Simulation summary

Formula  Symmetry  Method  Remark  Result
YSc4Pt5  P4/mmm  DFT (r2SCAN)  -  V/N 18.4 Å3/atom
TaFe4In  F-43m  DFT (r2SCAN)  -  Ta 5d electron count per atom (filled states) 4.1; tantalum 5d band centre (filled states only, Fermi level at zero) -2.63 eV; Fe 3d electron count per atom (filled states) 6.8; iron 3d band centre (filled states only, Fermi level at zero) -2.52 eV; In 5s electron count per atom (filled states) 1.2; indium 5s band centre (filled states only, Fermi level at zero) -7.13 eV
AgTe5  Cmcm  r2SCAN+rVV10  -  volume-normalized absorption cross section of a small nanosphere in water (400–700 nm) 11 μm²/μm³; volume-normalized absorption cross section of a small nanosphere in water (700–1350 nm) 2.4 μm²/μm³
NiRhIr2  I-4m2  DFT (r2SCAN)  -  CIE 1976 lightness 90; CIELAB red-green coordinate a* -1; CIELAB yellow-blue coordinate b* 1; CIELAB chroma 1
K3BiZn2O6  C2/m  DFT (r2SCAN)  -  effective mass mn* for electrons 6° away from the a axis 0.41 mₑ; effective mass of electrons along the crystallographic b axis 0.44 mₑ; electron effective mass along a direction 6° from the reciprocal axis c* 0.61 mₑ
Zr4Rh  I4/m  DFT (r2SCAN)  -  bulk elastic modulus 113 GPa
Ta3Ru  Cmcm  DFT (r2SCAN)  -  ρλ along the worst axis 16.3 ×10⁻¹⁶ Ω m²
Zr7In3N2  Cmmm  DFT (r2SCAN)  -  average QTAIM atomic volume of Zr 17.1 Å^3; average QTAIM atomic volume of In 28.3 Å^3; average QTAIM atomic volume of N 12.2 Å^3
CaAl2C2  P-3m1  DFT (r2SCAN)  -  shear modulus 117 GPa; Young's modulus of elasticity 271 GPa; Poisson's ratio σ 0.16; theoretical density 3.02 g/cm^3; incompressibility K 132 GPa; A^U 0.16
BaPtGe2  Cmcm  DFT (r2SCAN)  -  bulk elastic modulus 76 GPa
Y6C2SeS3  C2/m  DFT (r2SCAN)  -  V/N 20.2 Å3/atom
Mg9InBi2  P4/mmm  DFT (r2SCAN)  -  electronic density of states N(EF) with SO coupling 0.33 per eV per atom
C9H17NO2  P-1  r2SCAN+rVV10  -  average QTAIM atomic volume of C 7.5 Å^3; average QTAIM atomic volume of H 6.0 Å^3; average QTAIM atomic volume of O 16.2 Å^3; average QTAIM atomic volume of N 16.2 Å^3
SrMg5Ga2  Immm  DFT (r2SCAN)  -  hyperbolic bandwidth 0.00 eV; ⟨ε2^inter⟩ (800–2500 nm) 25
Ag9In2Sn  P4/mmm  DFT (r2SCAN)  -  computed E_gap with SO coupling 0.00 eV
Ba3ReO5Cl2  Cmcm  DFT (r2SCAN)  -  electron effective mass along the c axis 9.1 mₑ; effective electron mass in the a direction 9.7 mₑ; effective mass of electrons along the crystallographic b axis 39 mₑ
Y3PdPt2Sn3  P-62m  DFT (r2SCAN)  -  electronic density of states N(EF) with SO coupling 0.31 per eV per atom
C4H10AuO2PSe2  Iba2  r2SCAN+rVV10  -  dE_g/dP -213 meV/GPa; computed volume deformation potential of the band gap aV 2.69 eV; computed rate of change of the minimum vertical gap with the natural logarithm of volume 2.69 eV; incompressibility K 12.6 GPa
Sc4CuAl  Cm  DFT (r2SCAN)  -  bulk elastic modulus 70 GPa
CsBr4Cl  I41/amd  r2SCAN+rVV10  -  formation energy -0.75 eV per atom
Rb2Ag2PuS4  C2/m  r2SCAN+rVV10  -  absolute value of the spin moment μS at the Pu site (SOC included) 3.93 μB
Ca4Cu3Ge  Pmm2  DFT (r2SCAN)  -  average QTAIM atomic volume of Ca 16.3 Å^3; average QTAIM atomic volume of Cu 30.9 Å^3; average QTAIM atomic volume of Ge 35.2 Å^3
CaLaRh  R-3m  r2SCAN+rVV10  -  stiffness matrix element C11 54.0 GPa; stiffness matrix element C12 27.7 GPa; stiffness matrix element C13 21.5 GPa; stiffness matrix element C33 28.3 GPa; stiffness matrix element C44 10.6 GPa; stiffness matrix element C14 3.8 GPa
Ba2Ca2SbAsO  I4mm  r2SCAN+rVV10  -  stiffness matrix element C11 95.3 GPa; stiffness matrix element C12 34.4 GPa; stiffness matrix element C13 22.7 GPa; stiffness matrix element C33 82.3 GPa; stiffness matrix element C44 22.8 GPa; stiffness matrix element C66 54.9 GPa
La3Zn2Sn  P-3m1  DFT (r2SCAN)  -  electronic density of states N(EF) with SO coupling 0.86 per eV per atom
cubic perovskite SrTaO3  Pm-3m  DFT (r2SCAN)  -  formation energy -3.12 eV per atom
YPd2Ga2  I4/mmm  DFT (r2SCAN)  -  N(EF) 0.66 per eV per atom
PdPtAuSn  I-4m2  DFT (r2SCAN)  -  ωp 6.50 eV; √⟨v_F²⟩ 7.06 ×10⁵ m/s; resistivity–mean free path product (ρλ) 10.0 ×10⁻¹⁶ Ω m²; ωp,min 5.82 eV; maximum plasma frequency 7.67 eV; ρλ along the most favorable axis 8.01 ×10⁻¹⁶ Ω m²
TiMnIrGe  F-43m  DFT (r2SCAN)  -  shear modulus 118 GPa; Young's modulus of elasticity 304 GPa; Poisson's ratio σ 0.29; theoretical density 11.5 g/cm^3; incompressibility K 240 GPa; A^U 0.00
BaMnRuO6  P312  r2SCAN+U  -  electric field gradient Vzz at Ba -9.81 ×10²¹ V/m²; barium electric field gradient (EFG) asymmetry parameter 0.23; magnitude of e²qQ/h at the Ba site 56.0 MHz; highest zero-field quadrupole resonance frequency of the Ba nuclei 28.2 MHz; electric field gradient Vzz at Mn 3.19 ×10²¹ V/m²; manganese electric field gradient (EFG) asymmetry parameter 0.34
NbVNiIr  Pmmm  DFT (r2SCAN)  -  real part ε1 of the complex permittivity for 633 nm light -2.6; imaginary relative permittivity (2nk) at 633 nm 34
TiMoMn4  F-43m  DFT (r2SCAN)  metallic, and in good metals electrons carry most of the heat  K/μ 1.24; compressional wave velocity 5.43 km s⁻¹; vt 3.39 km s⁻¹; average sound velocity 3.73 km s⁻¹; Debye temperature (ΘD) 461 K; minimal lattice thermal conductivity (k_min) 1.2 W/mK